Simulation summary

When KScSiSe2S2 (P21) is calculated with MACE-MPA-0 (machine-learned potential), the E_f is -1.22 eV atom⁻¹.
We ran PET-OMat-S (machine-learned potential) on CaYLi2In2 (P-3m1) and found that its E_f is -0.35 eV atom⁻¹.
When C18H12Br4 (P-1) (at 2 GPa) is calculated with r2SCAN+D3(BJ), the atomic volume is 11.1 Å3/atom.
We ran PBEsol on Sc3HfCo4 (Pmmm) (-0.75% biaxial strain in the (001) plane) and found that its magnetic moment is 0.15 μB/atom.
When KRuO3 (P21/c) is calculated with PBEsol+DMFT, the maximum PM-phase persistent d-shell moment is 0.684 Bohr magnetons and the maximum equal-time d-shell moment is 1.569 Bohr magnetons.
When WV3C2N2 (P-6m2) is calculated with PBEsol, the magnetic moment is 0.08 μB/atom.
We ran HSE06 on ordered AlGaS2.5Se0.5 (C2) (+1.5% biaxial strain in the (001) plane) and found that its calculated lowest direct band-gap energy E_dir is 2.222 eV, its directionally averaged hole effective mass (harmonic mean) is 0.644 m0, its ΔE vs. the undeformed cell is 5.258 meV per atom and its avg. in-plane stress (+ = tension) is 3.047 GPa.
We ran MACE-MPA-0 (machine-learned potential) on Hf2Ti2Si3 (C2/m) and found that its atomic volume is 16.5 Å3/atom.